DFT results

compound  system  method  remark  mean bulk cation–anion polar displacement along the out-of-plane direction [angstrom]
shorted BaTiO$_3$-based FeCAP (P4mm phase, (001) orientation) with Al(001) electrodes  16 cation planes thick, ending in TiO2 below and BaO above, fcc Al strained to fit the film, started as one domain, polarized toward the top interface, polarity named as it started  r2SCAN+rVV10  not checked against measurements  0.14